Computed values

r²SCAN+rVV10 shifted to the HSE06 gap run on triclinic HgI2Cl (space group P1, No. 1) finished: RI (long-wavelength limit) = 2.31, high-frequency relative permittivity = 5.34, optical constant n at 589 nm = 2.53, long-wavelength birefringence = 0.807, Δn(589 nm) = 1.129, absorption threshold for vertical transitions at α = 1 μm⁻¹ = 2.80 eV
r²SCAN shifted to the HSE06 gap run on monoclinic Rb3K2IO6 (space group C2/m, No. 12) finished: RI (long-wavelength limit) = 1.69, high-frequency relative permittivity = 2.86, optical constant n at 589 nm = 1.72, long-wavelength birefringence = 0.016, Δn(589 nm) = 0.018, Abbe number (νd) = 38
r²SCAN shifted to the HSE06 gap run on hexagonal CuRhO2 (space group P63/mmc, No. 194) finished: RI (long-wavelength limit) = 2.73, high-frequency relative permittivity = 7.47, optical constant n at 589 nm = 2.97, long-wavelength birefringence = 0.137, Δn(589 nm) = 0.141, absorption threshold for vertical transitions at α = 1 μm⁻¹ = 3.00 eV
r²SCAN+rVV10 shifted to the HSE06 gap run on orthorhombic Y2CuInSe4 (space group Cmcm, No. 63) finished: RI (long-wavelength limit) = 2.90, high-frequency relative permittivity = 8.40, optical constant n at 589 nm = 3.20, long-wavelength birefringence = 0.014, Δn(589 nm) = 0.204, absorption threshold for vertical transitions at α = 1 μm⁻¹ = 1.56 eV
r²SCAN+rVV10 shifted to the HSE06 gap run on triclinic C17H16N4O2 (space group P-1, No. 2) finished: RI (long-wavelength limit) = 1.76, high-frequency relative permittivity = 3.08, optical constant n at 589 nm = 1.80, long-wavelength birefringence = 0.248, Δn(589 nm) = 0.271, Abbe number (νd) = 26
r²SCAN shifted to the HSE06 gap run on orthorhombic AgHg2AsO4 (space group Pbam, No. 55) finished: RI (long-wavelength limit) = 2.23, high-frequency relative permittivity = 4.99, optical constant n at 589 nm = 2.40, long-wavelength birefringence = 0.244, Δn(589 nm) = 0.347, absorption threshold for vertical transitions at α = 1 μm⁻¹ = 2.67 eV
r²SCAN+rVV10 shifted to the HSE06 gap run on monoclinic TcICl3 (space group Cc, No. 9) finished: RI (long-wavelength limit) = 2.43, high-frequency relative permittivity = 5.89, optical constant n at 589 nm = 3.02, long-wavelength birefringence = 0.271, Δn(589 nm) = 0.521, absorption threshold for vertical transitions at α = 1 μm⁻¹ = 1.93 eV
r²SCAN shifted to the HSE06 gap run on triclinic KZnPd2F8 (space group P-1, No. 2) finished: RI (long-wavelength limit) = 2.51, high-frequency relative permittivity = 6.30, optical constant n at 589 nm = 1.57, long-wavelength birefringence = 1.671, Δn(589 nm) = 0.837, absorption threshold for vertical transitions at α = 1 μm⁻¹ = 0.65 eV
r²SCAN+rVV10 shifted to the HSE06 gap run on monoclinic C12H16O2 (space group P21/c, No. 14) finished: RI (long-wavelength limit) = 1.65, high-frequency relative permittivity = 2.71, optical constant n at 589 nm = 1.66, long-wavelength birefringence = 0.038, Δn(589 nm) = 0.040, Abbe number (νd) = 58
r²SCAN+rVV10 shifted to the HSE06 gap run on triclinic C24H22ClNO3 (space group P1, No. 1) finished: RI (long-wavelength limit) = 1.78, high-frequency relative permittivity = 3.17, optical constant n at 589 nm = 1.84, long-wavelength birefringence = 0.257, Δn(589 nm) = 0.310, Abbe number (νd) = 16
r²SCAN+rVV10 shifted to the HSE06 gap run on tetragonal Fr2SbCl5 (space group I4mm, No. 107) finished: RI (long-wavelength limit) = 1.81, high-frequency relative permittivity = 3.28, optical constant n at 589 nm = 1.86, long-wavelength birefringence = 0.109, Δn(589 nm) = 0.130, Abbe number (νd) = 24
r²SCAN+U+rVV10 shifted to the HSE06 gap run on monoclinic Fe2PdCl8 (space group C2/m, No. 12) finished: RI (long-wavelength limit) = 1.93, high-frequency relative permittivity = 3.72, optical constant n at 589 nm = 2.02, long-wavelength birefringence = 0.192, Δn(589 nm) = 0.240, Abbe number (νd) = 12
r²SCAN+rVV10 shifted to the HSE06 gap run on monoclinic Tl3DyY2Se6 (space group C2/m, No. 12) finished: RI (long-wavelength limit) = 2.72, high-frequency relative permittivity = 7.40, optical constant n at 589 nm = 2.97, long-wavelength birefringence = 0.101, Δn(589 nm) = 0.131, absorption threshold for vertical transitions at α = 1 μm⁻¹ = 2.91 eV
r²SCAN shifted to the HSE06 gap run on trigonal Sr3Mg2Cu2As4 (space group P-3m1, No. 164) finished: RI (long-wavelength limit) = 3.03, high-frequency relative permittivity = 9.18, optical constant n at 589 nm = 3.50, long-wavelength birefringence = 0.284, Δn(589 nm) = 0.305, absorption threshold for vertical transitions at α = 1 μm⁻¹ = 1.29 eV
r²SCAN+rVV10 shifted to the HSE06 gap run on orthorhombic Na3Sr2YbSb2As (space group Amm2, No. 38) finished: RI (long-wavelength limit) = 2.69, high-frequency relative permittivity = 7.26, optical constant n at 589 nm = 2.92, long-wavelength birefringence = 0.135, Δn(589 nm) = 0.367, absorption threshold for vertical transitions at α = 1 μm⁻¹ = 1.55 eV
r²SCAN+U shifted to the HSE06 gap run on LiMoF4 (space group P21/c) finished: RI (long-wavelength limit) = 1.60, high-frequency relative permittivity = 2.55, optical constant n at 589 nm = 1.62, long-wavelength birefringence = 0.043, Δn(589 nm) = 0.044, Abbe number (νd) = 48